First-principles data

r²SCAN predicts that Zr3P2Te (space group P63/mmc) has a net magnetization of 0.0 μ_B/atom.